Calculated properties

At the DFT-PBEsol level, MgZn3S4 (100) in Pmn2_1, orthorhombic (slab thickness = 3.8 Å) shows a surface energy γ of 0.43 J m⁻².